Crystal & Method & Remark & Thermochemical threshold energy at 0 K [eV] \\
\hline
the gas-phase dissociative ionization e⁻ + SiMeBr → SiMe + Br⁺ + 2 e⁻ & ωB97M-V//ωB97X-D3(BJ) & not checked against measurements & 15.57 \\